DFT results

Calculations on In2AsSe (space group #166) with DFT-r2SCAN yield a mean interband ε″ (800–2500 nm) of 6.4.
Calculations on ScTi4Co5 (space group #123) with DFT-r2SCAN yield a mean interband ε″ (800–2500 nm) of 15.
With DFT-r2SCAN, we obtain for HfSn2 (space group #63) a mean interband ε″ (800–2500 nm) of 37.
With DFT-r2SCAN, we obtain for CaIrInSn (space group #12) a mean interband ε″ (800–2500 nm) of 25.
Calculations on Zr2InBi2 (space group #127) with r²SCAN+rVV10 yield a mean interband ε″ (800–2500 nm) of 27.
Calculations on Ba2GaAl4Ge3 (space group P-4m2) with DFT-r2SCAN yield a mean interband ε″ (800–2500 nm) of 25.
With DFT-r2SCAN, we obtain for Co7Ni2 (space group P-31m) a mean interband ε″ (800–2500 nm) of 39.
Calculations on RhIr2InB (space group #123) with DFT-r2SCAN yield a mean interband ε″ (800–2500 nm) of 19.
Calculations on La2Rh3Cu (space group #166) with DFT-r2SCAN yield a mean interband ε″ (800–2500 nm) of 38.
Calculations on TaNb4Ga3 (space group I4/mcm) with DFT-r2SCAN yield a mean interband ε″ (800–2500 nm) of 38.
Calculations on LaIrZnGe2 (space group #119) with DFT-r2SCAN yield a mean interband ε″ (800–2500 nm) of 32.
With DFT-r2SCAN, we obtain for YPtCu (space group P-6m2) a mean interband ε″ (800–2500 nm) of 29.
Calculations on Sr3Mg4Ga4 (space group #71) with DFT-r2SCAN yield a mean interband ε″ (800–2500 nm) of 22.
With DFT-r2SCAN, we obtain for Cu9Ag (space group #65) a mean interband ε″ (800–2500 nm) of 2.5.
Calculations on Ca3Ni2Rh2As4 (space group #164) with DFT-r2SCAN yield a mean interband ε″ (800–2500 nm) of 19.
Calculations on BaCu9Si4 (space group I4/mcm) with DFT-r2SCAN yield a mean interband ε″ (800–2500 nm) of 40.